First-principles data

Formula & Symmetry & Method & Result \\
\hline
tetragonal Ni$_{2}$PtV & I$\bar{4}$m2 & r²SCAN & shear modulus 108 GPa; Young's modulus 280 GPa; Poisson ratio 0.30; density 12.4 g/cm³; hydrostatic bulk modulus 239 GPa; universal anisotropy index 0.88 \\
tetragonal FeO$_{4}$Yb & I4$_{1}$/amd & HSE & calculated least direct gap 1.87 eV \\